formula & space group & functional & electron effective mass m* [m₀] \\
\hline
CuMgAs2O7 & P21/c & r2SCAN & 18.00 \\
C10H7N3O & P-1 & r²SCAN+rVV10 & 4.00 \\
calcium chromium selenide CaCr$_2$Se$_4$ & #10 & r2SCAN & 0.62 \\
RbCaBrCl2 & P4/mmm & r²SCAN+rVV10 & 0.41 \\
C$_{24}$H$_{32}$O$_5$ & #1 & r²SCAN+rVV10 & 7.80 \\
yttrium scandium vanadium oxide Y$_2$ScVO$_6$ & #146 & r²SCAN+U & 11.00 \\
cesium holmium plutonium sulfide Cs$_2$Ho$_2$PuS$_6$ & #12 & r²SCAN+rVV10 & 40.00 \\
TlTeS$_3$ & #12 & r²SCAN+rVV10 & 0.44 \\
FeLi$_4$TeO$_6$ & #5 & r²SCAN+U & 0.64 \\
Sr2AcPaN4 & P2/m & r2SCAN & 0.53 \\
sodium zirconium phosphide Na$_8$ZrP$_4$ & #227 & r2SCAN & 1.00 \\
HgC$_4$N$_2$H$_4$Br$_2$ & #74 & r²SCAN+rVV10 & 2.80 \\
LiO2 & Pbca & r2SCAN & 4.30 \\
calcium bismuth sulfide CaBi$_4$S$_7$ & #8 & r²SCAN+rVV10 & 0.30 \\
K2SrThSe4 & P2/m & r²SCAN+rVV10 & 0.82 \\
C$_{20}$H$_{28}$N$_6$O$_6$ & #2 & r²SCAN+rVV10 & 2.40 \\
BaY2MgO5 & Immm & r2SCAN & 0.77 \\
VC$_{10}$O$_6$N$_3$H$_8$ & #5 & r²SCAN+rVV10 & 6.40 \\
cesium thallium cobalt bromide Cs$_3$TlCo$_2$Br$_8$ & #164 & r²SCAN+U+rVV10 & 25.00 \\
strontium beryllium thorium nitride SrBeTh$_2$N$_4$ & #63 & r2SCAN & 0.63 \\
TlZnSO$_4$Cl & #14 & r2SCAN & 0.90 \\
Cs$_2$PoI$_4$ & #139 & r²SCAN+rVV10 & 0.57 \\
lithium chromium hafnium sulfide LiCrHfS$_4$ & #74 & r2SCAN & 0.63 \\
RbNaZnBr4 & P21/m & r²SCAN+rVV10 & 0.37 \\